DFT results

LAK on r²SCAN geometries gives a Zn atom (neighbours O at 1.93, 1.98, 2.05 and 2.20 Å; nearest metal Ga at 2.78 Å; 1.87 Å from the defect) at an O vacancy (charge +1; the missing O was bonded to 1 In, 1 Ga and 2 Zn; nearest metals Zn at 1.9 Å, Ga at 2.0 Å, In at 2.5 Å, Zn at 2.9 Å and Ga at 3.7 Å) in amorphous InGaZnO4 (cooled at 3 K/ps) (remark: a learned potential made the glass; this form is never the stable one in HSE06) a s-like net spin within the atom's PAW radius of 0.007 electrons, a p-electron spin moment of the atom within its PAW sphere of 0.013 electrons and a d component of the site-projected spin magnetisation (PAW sphere) of 0.022 electrons.